[r2SCAN+rVV10] bare Ru(0001) surface, tetrakis(dimethylamido)hafnium adsorbed on a full inhibitor layer of 1,3-diisopropylimidazol-2-ylidene (bound by IiPr → C9H15N2* + ½ H2; 1.9 per nm²), less one molecule per cell,, 1.57 nm² supercell (remark: it binds more strongly between the inhibitors): minimum H(molecule)–Ru(surface) distance = 2.26 Å, height of the precursor's Hf relative to the undisturbed layer's topmost non-H atom = 1.3 Å, q_Bader of the adsorbed molecule = -0.05 e